Q: What does r²SCAN give for FeMg₁₅ [P6̄m2]?
A: The formation energy is 0.07 eV per atom.

Task: estimate the r²SCAN+rVV10 result for C₂₀H₁₂ClO₂PS [P1̄].
Answer: field gradient Vzz (P) -13.3 ×10²¹ V/m², field gradient's asymmetry (P) 0.04, field gradient Vzz (S) -22.7 ×10²¹ V/m², field gradient's asymmetry (S) 0.75, quadrupole coupling size (S) 38.0 MHz and highest NQR line (S) 20.7 MHz

Q: What does r²SCAN+rVV10 give for K3BiCl6 [P21/c]?
A: The mean Bader basin volume (K) is 21.5 Å³, the mean Bader basin volume (Bi) is 20.1 Å³ and the mean Bader basin volume (Cl) is 36.7 Å³.

Task: estimate the HSE06 result for Dion–Jacobson Nb₂BiCsO₇.
Answer: theoretical band gap 3.96 eV